Calculated properties

formula; symmetry; case; theory; result
CrCs2O4; Pnma, no. 62; temperature: 300; Boltzmann equation in PET-MAD, on a structure that the potential relaxed and DFT didn't; mean width of the phonons, as a share of their frequency, at 300 K by the Boltzmann equation in a learned potential 13.40 %
Nb3NiBiPb3O13; P1, no. 1; temperature: 300; Boltzmann equation in PET-OMat, on a structure that the potential relaxed and DFT didn't; "mean width of the phonons, as a share of their frequency, at 300 K by the Boltzmann equation in a learned potential 6.80 %; share of the lattice thermal conductivity that is tunnelling between modes at 300 K by the Boltzmann equation in a learned potential 62.00 %; share of the heat-carrying phonons' scattering that is by four-phonon collisions at 300 K by the Boltzmann equation in a learned potential 14.0 %; free path beyond which half of the heat is carried at 300 K by the Boltzmann equation in a learned potential 1.0 nm"
Zn7SnP6; P42/nmc; temperature: 300; Boltzmann equation in PET-MAD, on a structure that the potential relaxed and DFT didn't; mean width of the phonons, as a share of their frequency, at 300 K by the Boltzmann equation in a learned potential 10.09 %
HfScLaSrO6; R3, no. 146; temperature: 300; Boltzmann equation in PET-MAD, on a structure that the potential relaxed and DFT didn't; mean width of the phonons, as a share of their frequency, at 300 K by the Boltzmann equation in a learned potential 8.22 %
Li3HTe; Pm-3m; temperature: 300; Boltzmann equation in PET-MAD, on a structure that the potential relaxed and DFT didn't; mean width of the phonons, as a share of their frequency, at 300 K by the Boltzmann equation in a learned potential 11.60 %
ThBaB6H24; R-3, no. 148; temperature: 300; Boltzmann equation in PET-MAD, on a structure that the potential relaxed and DFT didn't; mean width of the phonons, as a share of their frequency, at 300 K by the Boltzmann equation in a learned potential 63.53 %
K2B2OS4; Pbcn, no. 60; temperature: 300; Boltzmann equation in PET-MAD, on a structure that the potential relaxed and DFT didn't; mean width of the phonons, as a share of their frequency, at 300 K by the Boltzmann equation in a learned potential 9.39 %
V2Cd2MgO8; P21/c, no. 14; temperature: 300; Boltzmann equation in PET-MAD, on a structure that the potential relaxed and DFT didn't; mean width of the phonons, as a share of their frequency, at 300 K by the Boltzmann equation in a learned potential 10.80 %